compound, space group, functional, formation enthalpy [eV/atom]
CdCu2SiSe4, "I-42m, No. 121", BEEF-vdW, -0.38